wurtzite GaN, P(Ga) center, +2 charge state, C_3v configuration; HSE06 at r2SCAN's lattice; interatomic distance d_P–N from the defect P, averaged over 4 adjacent N atoms 1.695 Å
β-Si3N4, P(Si) center, q = +1, point group Cs; RPBE at r2SCAN's lattice; interatomic distance d_P–N from the defect P, averaged over 4 adjacent N atoms 1.665 Å